Calculated properties

| Formula | Symmetry | Case | Method | Volume [Å³/atom] |
|---|---|---|---|---|
| Cu₂SiS₂Te | Imm2 | under 12 GPa pressure | PET-OMat-S (machine-learned potential) | 18 |